{"formula": "thermal ALD of Ir on Ir(111) using Ir(hfac)(CO)2 followed by H2", "case": "doses: 10 Pa for 2 s then 100 Pa for 10 s, with 5 s purges, hfac: hexafluoroacetylacetonate", "xc": "a mean-field microkinetic model on optB88-vdW//rev-vdW-DF2 (worse than guessing on published processes)", "remark": "this model missed its lab check; the model has no sink for the precursor's carbon, so any that stays limits growth; self-limited growth, with solid C favoured", "net Ir atom uptake per ALD cycle at 200 °C [atoms/nm²]": 1.1, "net Ir atom uptake per ALD cycle at 300 °C [atoms/nm²]": 2.1, "net Ir atom uptake per ALD cycle at 400 °C [atoms/nm²]": 2.3}